Calculated properties

According to r²SCAN+rVV10, CdNi2Ga (P4/mmm) has a formation energy of -0.21 eV per atom. According to hybrid DFT (HSE06), Mg₃Co₄Si₄ (magnesium cobalt silicide) (I4̄3m) (remark: doubtful: it includes the strain energy of another functional's geometry) has a formation energy of -0.17 eV per atom. According to DFT (LDA), the Zr-Ta-Nb compound ZrTaNb₂ (Fm3̄m) has a formation energy of 0.06 eV per atom. According to rev-vdW-DF2, ordered Ba₀.₂Sr₀.₂Ca₀.₆Te (Cm) (remark: doubtful: it includes the strain energy of another functional's geometry) has a formation energy of -1.71 eV per atom. According to DFT (r2SCAN), the Mn-Ga-Sn compound MnGa₂Sn₆ (P6̄2m) (remark: not the ground state) has a formation energy of 0.17 eV per atom. According to DFT-PBEsol, the Ni-Cu-In compound NiCu₃In₂ (P3̄m1) has a formation energy of 0.00 eV per atom. At the mBEEF level, TiTa3C2 (P3m1) shows a formation energy of -0.61 eV per atom. At the RPA@r²SCAN level, NiN (F-43m) shows a formation energy of 0.60 eV per atom. At the optB86b-vdW level, the Sr-Pd-Ag compound SrPdAg₄ (F4̄3m) shows a formation energy of -0.18 eV per atom. At the r²SCAN+rVV10 level, the Mg-Ru-In-Ga compound Mg₂RuInGa₂ (C2/m) shows a formation energy of -0.21 eV per atom. At the PET-OMat-S (machine-learned potential) level, IrPdSi (F-43m) shows a formation energy of -0.61 eV per atom. According to DFT (LDA), Ti3Pt2Ga (P4/mmm) has a formation energy of -0.81 eV per atom. At the r²SCAN+rVV10 level, ordered Sr₀.₅Ca₀.₅ZrO₃ (Pmc2₁) shows a formation energy of -3.65 eV per atom. According to r²SCAN+SOC, CaScCu2Ge2 (P-3m1) has a formation energy of -0.62 eV per atom. At the PET-OMat-S (machine-learned potential) level, the Ni-Li compound NiLi₃ (P4/mmm) shows a formation energy of 0.05 eV per atom. According to r²SCAN+SOC, Hf₃NbCN₃ (Pmmm) has a formation energy of -1.54 eV per atom. According to MACE-MPA-0 (machine-learned potential), NiGe (nickel germanide) (P4/nmm) has a formation energy of -0.18 eV per atom. According to N12, Nb₂CuGe (niobium copper germanide) (P4/mmm) has a formation energy of -0.23 eV per atom. According to DFT-PBEsol, In₂Al₅As₅Sb₂ (R3m) has a formation energy of -0.26 eV per atom. At the vdW-DF2 level, the Pd-Co compound PdCo₈ (I4/mmm) shows a formation energy of 0.05 eV per atom. According to hybrid DFT (HSE06), CoPd₂Si₆ (cobalt palladium silicide) (P3̄m1) (remark: doubtful: it includes the strain energy of another functional's geometry) has a formation energy of -0.28 eV per atom. According to PET-OMat-S (machine-learned potential), CaLa2Ru (R-3m) has a formation energy of -0.13 eV per atom. According to DFT (r2SCAN), Rb2MgSiS4 (I-42m) has a formation energy of -1.37 eV per atom. According to SG4, the Mg-Ta-Pd compound MgTaPd₆ (P4/mmm) has a formation energy of -0.56 eV per atom.